[r²SCAN with HSE06 band edges] boron nitride (BN) (space group F-43m), Mn_i (remark: a lower state may be missing; less sure for a partly filled d or f shell; a charge may not be stable; the host's gap may be too narrow): donor level (+1/0) above Ev = 4.87 eV, donor level (+1/0) below Ec = 0.92 eV, acceptor level (0/-1) above Ev = 5.11 eV, acceptor level (0/-1) below Ec = 0.68 eV
[PBEsol on r²SCAN geometries] amorphous Na2Si2O5 with one added Co atom, average of the lowest-energy sites of the cells (remark: not checked against measurements; a learned potential made the glass): double donor level (+2/+1) above Ev = 1.88 eV, donor level (+1/0) above Ev = 2.58 eV, acceptor level (0/-1) above Ev = 3.63 eV
[PBEsol on r²SCAN geometries] amorphous La2O3 with one added Ru atom, average of the lowest-energy sites of the cells (remark: not checked against measurements; a learned potential made the glass; charge or spin leaves the guest in some cells; this method may prefer other sites): donor level (+1/0) above Ev = 2.44 eV
[DFT (r2SCAN)] c-elemental silicon, Pt_Si–Bi_Si complex, net magnetization 1 μB (q = 0), 0 μB (q = -1), metastable geometry for q = -1 (remark: the spin is unsure; this method missed its lab check): acceptor level (0/-1) above Ev = 0.67 eV, acceptor level (0/-1) below Ec = 0.10 eV
[r²SCAN with HSE06 band edges + a hydrogenic model with r²SCAN's band mass] MgZnO2 (space group Pmc21), B on O's site, an ordered alloy, on the 2a site with 2 Mg + 2 Zn neighbours at a mean 1.98 Å (remark: the host's gap may be too narrow): donor level (+1/0) above Ev = 3.78 eV, donor level (+1/0) below Ec = 0.08 eV
[hybrid DFT (HSE06)] monoclinic hafnium dioxide (space group P2_1/c), Cu_i–La_Hf complex, minimum-energy configuration at every charge state (remark: not checked against measurements): double donor level (+2/+1) above Ev = 0.92 eV, pressure derivative of the (+2/+1) level position above the valence-band maximum = -13 meV/GPa, pressure coefficient of EC − ε(+2/+1) = 13 meV/GPa
[r²SCAN with HSE06 band edges] InAl3P4 (space group P-43m), Sn on P's site, an ordered alloy (remark: the host's gap may be too narrow; this method missed its lab check): donor level (+1/0) above Ev = 0.55 eV, donor level (+1/0) below Ec = 1.85 eV, acceptor level (0/-1) above Ev = 1.15 eV, acceptor level (0/-1) below Ec = 1.25 eV
[G0W0 from r²SCAN + r²SCAN relaxation energies] Si2CN4 (space group Aea2), interstitial Pt (remark: a lower state may be missing; spin-orbit coupling matters here, and is left out; less sure for a partly filled d or f shell; an unsure finite-size correction; the host's gap may be too narrow; not converged with the cell's size; not checked against measurements): transition level (+2/0) above Ev = 2.21 eV
[DD-r²SCAN] beta-gallia, Zn_Ga–N_O complex, minimum-energy configuration at every charge state (remark: the pair may not be bound; its two charges lie on unlike sites or axes; not checked against measurements): acceptor level (0/-1) above Ev = 2.58 eV, pressure derivative of the (0/-1) level position above the valence-band maximum = 0 meV/GPa, pressure coefficient of EC − ε(0/-1) = 45 meV/GPa
[hybrid DFT (HSE06)] HfSiO4 (space group I41/amd), Pt on Hf's site (remark: spin-orbit coupling matters here, and is left out; less sure for a partly filled d or f shell; the host's gap may be too narrow): donor level (+1/0) above Ev = 0.70 eV, donor level (+1/0) below Ec = 6.55 eV, acceptor level (0/-1) above Ev = 2.87 eV, acceptor level (0/-1) below Ec = 4.38 eV, double acceptor level (-1/-2) above Ev = 3.98 eV, double acceptor level (-1/-2) below Ec = 3.27 eV
[DFT (r2SCAN)] α-quartz germanium oxide (space group P3_121), V_O, net spin moment: 0 μB for charge +2, 1 μB for charge +1 (remark: one charge is never the lowest (negative U); this method missed its lab check): double donor level (+2/+1) above Ev = 2.25 eV, double donor level (+2/+1) below Ec = 1.97 eV
[hybrid DFT (HSE06)] monoclinic ZrO2 (space group P21/c), La on Zr's site next to Ta on Zr's site, in its lowest form at each charge (remark: not checked against measurements): acceptor level (0/-1) above Ev = 4.76 eV, pressure derivative of the (0/-1) level position above the valence-band maximum = 7 meV/GPa, pressure coefficient of EC − ε(0/-1) = -11 meV/GPa
[hybrid DFT (HSE06)] zinc-blende ZnS (space group F-43m), Co on Zn's site (remark: less sure for a partly filled d or f shell; the host's gap may be too narrow; this method missed its lab check): acceptor level (0/-1) above Ev = 3.03 eV, acceptor level (0/-1) below Ec = 0.34 eV
[HSE06 on r²SCAN geometries] one Sr interstitial in phosphorus-doped silica glass with one P per eight Si, average of the lowest-energy sites of the cells (remark: not checked against measurements; the glass is a bond-switching model; a charge between them is left out, as it didn't stay on the guest): transition level (+2/0) above Ev = 4.21 eV
[G0W0 from r²SCAN + r²SCAN+rVV10 relaxation energies] Al2SbAs (space group P-4m2), Sn_Sb, ordered alloy (remark: not converged with the cell's size; spin-orbit coupling matters here, and is left out; not checked against measurements): donor level (+1/0) above Ev = 0.19 eV
[DFT (r2SCAN)] HfZrO4 (space group Pc), Si on Hf's site next to W on Hf's site, an ordered alloy, in its lowest form at each charge (remark: not checked against measurements): donor level (+1/0) above Ev = 3.17 eV, pressure derivative of the (+1/0) level position above the valence-band maximum = 14 meV/GPa, pressure coefficient of EC − ε(+1/0) = -1 meV/GPa